DFT results

With PBEsol + transition-state theory with r2SCAN vibrations, we obtain for Mo_Si-V_Si pair in pentamolybdenum trisilicide (I4/mcm, #140) (remark: the same calculation in r2SCAN missed its lab check on diffusion in compounds) a log10(D_defect,c / cm² s⁻¹) at 300 °C of -35.0.

Calculations on the ligand transfer F* + SiHCl(CH3)2 → Cl* + SiHF(CH3)2, which hands Cl to a top Hf atom (originally bonded to 5 F and 3 O) on surface-fluorinated monoclinic HfO₂(1̄11) (F coverage: 18.3 atoms/nm²) (surface area of 1.31 nm² per cell) with transition-state theory on ωB97M-V//r2SCAN+rVV10 (remark: r2SCAN+rVV10 missed its lab check on barriers; a lower path may exist; the starting site has a lower form; the surface is metastable, as it has a lower form) yield a log10 of the rate of passing over the activation barrier in s⁻¹ per available site, gas reactant at 1 Torr, 150 °C of -12.0, a log10 of the rate of passing over the activation barrier in s⁻¹ per available site, gas reactant at 1 Torr, 250 °C of -9.6, a log10 of the rate of passing over the activation barrier in s⁻¹ per available site, gas reactant at 1 Torr, 350 °C of -8.0, a lg(k/s⁻¹) at 150 °C, reactant already adsorbed of -6.7, a lg(k/s⁻¹) at 250 °C, reactant already adsorbed of -3.0 and a lg(k/s⁻¹) at 350 °C, reactant already adsorbed of -0.4.